At the PBE level, VFeP2S6 (space group C2) (at 4 GPa) shows a magnetization M of 0.10 Bohr magnetons per atom. According to PBE+U, monoclinic BaCoC2O6 (space group C2/m, monoclinic) has a magnetization M of 0.00 Bohr magnetons per atom. At the r2SCAN level, tetragonal BaIn2V4O12 (space group I-4, tetragonal) shows a magnetization M of 0.00 Bohr magnetons per atom. According to HSEsol, tetragonal Sr2MnO4 (space group I4/mmm, tetragonal) has a magnetization M of 0.00 Bohr magnetons per atom.